Calculated properties

[DFT-PBEsol] Sr3Cu2Sn4 (C2/m), (001) surface, 9.1 Å film: DOS near EF (about ±0.2 eV) = 0.377 states/eV per atom
[DFT-HSE06] Ag8P (I4/mmm, No. 139), (100) surface, 8.6 Å thick film: DOS near EF (about ±0.2 eV) = 0.251 states/eV per atom
[DFT-r2SCAN] Sc2RuNi (Fm-3m): DOS near EF (about ±0.2 eV) = 0.405 states/eV per atom, mean Fermi velocity ⟨vF⟩ = 4.548 10⁵ m/s
[DFT-r2SCAN] AgInSn (R3m), (11-20) surface, 8.4 Å film: DOS near EF (about ±0.2 eV) = 0.351 states/eV per atom